Crystal, Space group, System, Functional, Remark, Result
amorphous InGaZnO₄ with 6.9 OH/nm², -, "band of the twist of SiH2 bonded to two O (mixed with the bend of OH bonded to two Zn; one mode per cell) at the reacting site after the step O-H* + O-SiH3* → (O)2SiH2* + H2 (earlier: SiH3(NiPr2) binds at O-H and loses NiPr2 as HNiPr2), 1.2 nm² cell", PBEsol, "not checked against measurements; one small patch, and a learned potential made the glass; the product may have lower forms; rough, from few k-points", IR band intensity per simulation cell (sum over both field directions parallel to the surface) 23 km/mol
monoclinic ZrO₂, P2₁/c, "silicon-on-zirconium substitution neighboring a silicon-on-zirconium substitution (SiZr–SiZr), charge -1, spin 1/2, about C1 symmetry, nucleus: Zr with 7 O at 2.03 to 2.31 Å, 5.79 Å from the atom with the most spin", PBEsol on HSE06 geometries, this charge is never the stable one, spin-up minus spin-down electron count in the atom's Voronoi cell 0.017 electrons